Simulation summary

the gas-phase ligand exchange SiH2(CH3)2 + AlH3 → SiH3CH3 + AlH2(CH3); PBE0-D3(BJ)//ωB97X-D3(BJ) (remark: not checked against measurements); enthalpy of the singlet transition state relative to the separated reactants at 298 K 67.7 kJ mol⁻¹
protonolysis reaction InClI2(g) + HI(g) → InI3(g) + HCl(g); PBE0-D3(BJ)//ωB97X-D3(BJ) (remark: the same calculation in ωB97M-V missed its lab check on activation energies); enthalpy of the singlet transition state relative to the separated reactants at 298 K -27.2 kJ mol⁻¹
the gas-phase silylation VCl4 + Si2Cl6 → V(SiCl3)Cl3 + SiCl4; PW6B95-D3(BJ)//ωB97X-D3(BJ) (remark: not checked against measurements); Δ‡H at 298 K (doublet PES, referenced to separated reactants) 191.8 kJ mol⁻¹
silylation channel of the gas-phase GeH4 + SiHCl3 reaction leading to GeH3SiCl3 + H2; CCSD(T)//ωB97X-D3(BJ) (remark: not checked against measurements; its basis overbinds saddles with such heavy atoms, so the barrier is probably too low); enthalpy of the singlet transition state relative to the separated reactants at 298 K 284.2 kJ mol⁻¹
the gas-phase protolysis MoH2Cp2 + HN(CH3)2 → MoH(N(CH3)2)Cp2 + H2; PW6B95-D3(BJ)//ωB97X-D3(BJ) (remark: the same calculation in ωB97M-V missed its lab check on activation energies); enthalpy of the singlet transition state relative to the separated reactants at 298 K 267.4 kJ mol⁻¹
gas-phase reaction of RhCl3 with (CH3)3CNH2 to form Rh((CH3)3CNH)Cl2 by proton transfer and HCl elimination; PW6B95-D3(BJ)//ωB97X-D3(BJ) (remark: the same calculation in ωB97M-V missed its lab check on activation energies; a ground state's spin is unsure); 298 K activation enthalpy for the triplet channel measured from the separated-reactant asymptote -7.0 kJ mol⁻¹
ligand-exchange pathway from Pt(CH3)2(CO)2 + AlH3 to PtH(CH3)(CO)2 + AlH2(CH3) in the gas phase; r2SCAN-D4//ωB97X-D3(BJ) (remark: not checked against measurements; a lower saddle may exist); enthalpy of the singlet transition state relative to the separated reactants at 298 K -37.2 kJ mol⁻¹
silylation channel of the gas-phase VCl4 + SiHCl3 reaction leading to V(SiCl3)Cl3 + HCl; r2SCAN-D4//ωB97X-D3(BJ) (remark: not checked against measurements; spin-contaminated); Δ‡H at 298 K (doublet PES, referenced to separated reactants) 169.5 kJ mol⁻¹